Computed values

crystal	symmetry	system	method	remark	result	expt.
hexagonal MgAg₃B	P6₃/mmc	lattice parameters set to MgRh₃B values	optB86b-vdW	-	density of states within about 0.2 eV of the Fermi level 0.200 states/eV per atom	-
rhombohedral Sn₃NO₄F₃	R3	-	HSE	-	mean electron mass 1.82 electron masses	-
orthorhombic GaBNP	Pmc2₁	-	GGA-PBEsol	-	volume 11.7 Å³ per atom	-
TiV2SiC4	Pmm2	-	r2SCAN-L	-	energy of formation -0.08 eV per atom	-
trigonal HfZn₂	P3̄m1	-	r²SCAN	-	density 10.45 g/cm³; mean distance to the nearest neighbour 2.729 Å; lattice constant a 4.481 Å; lattice constant c 5.654 Å; mean distance from the Hf site to its 14 nearest neighbours 2.970 Å	-
orthorhombic Pb₂Sn₂Se₂TeS	Pmm2	-	GGA-PBEsol	doubtful: the cell and its end members may not have kept one structure	energy of mixing from PbSnSeTe and PbSnSeS in the Pmm2 structure 13.22 meV/atom	-
A15 trichromium silicide	-	-	WC	-	theoretical band gap 0.00 eV	band gap = 0 eV (A15, metallic, no gap)
Ba2ZnF6	P-3m1	-	HSE	-	theoretical smallest direct gap 8.174 eV	-
orthorhombic BaCdAu₂Zn	F222	-	r²SCAN	-	lattice constant a 6.342 Å; lattice constant b 6.344 Å; lattice constant c 12.15 Å; density 9.631 g/cm³; mean distance to the nearest neighbour 2.905 Å	-
cubic NbTi₂Mo	Fm3̄m	-	r²SCAN	-	density 7.182 g/cm³; mean distance to the nearest neighbour 2.775 Å; lattice constant a 6.409 Å; mean distance from the Ti site to its 8 nearest neighbours 2.775 Å	-
cubic InSnP	F4̄3m	-	MS2	-	volume 26.6 Å³ per atom	-
tetragonal LiAgZnSiSe₄	I4̄	-	r2SCAN-L	-	mean electron mass 0.21 electron masses	-
YZrN2	R-3m	-	r2SCAN+D3(BJ)+SOC	-	density of states within about 0.2 eV of the Fermi level 0.230 states/eV per atom; mean Fermi velocity 8.467 10⁵ m/s	-
orthorhombic YNi₄Ga	Cmmm	-	r²SCAN	-	electron-phonon coupling constant λ 0.172; electrons' mean free path at 300 K 11.67 nm	-
tetragonal KCoO₂	P4/nmm	under biaxial strain of +2% in the (001) plane	r²SCAN	not the ground state	largest spin moment on one atom 2.793 μB; energy relative to the unstrained cell 6.732 meV/atom; mean in-plane stress, positive in tension 3.684 GPa	-
PtAu2	Cmcm	-	HSE	-	density of states within about 0.2 eV of the Fermi level 0.242 states/eV per atom	-